Computed values

DFT (r2SCAN) gives interstitial H atom in the vicinity of the a-Al2O3/a-InGa3Zn2O8 interface (amorphous InGa3Zn2O8 layer, 0.6 Å away from interface 1, bonded to 1 oxygen when the charge is +1 and to 1 zinc when it is -1) (remark: one site in one model; the same calculation in HSE06 missed its lab check) an effective correlation energy U (charge 0) of -3.38 eV.
HISS gives N on O's site in amorphous InGaZnO4 (cooled at 3 K/ps) (at an O site originally bonded to Zn at 1.96 Å, Ga at 2.02 Å, In at 2.19 Å, In at 2.26 Å) (remark: a learned potential made the glass; not checked against measurements, and a related check on crystals missed; a single hole may be bound too weakly; one site in one model) an effective correlation energy U of -0.24 eV.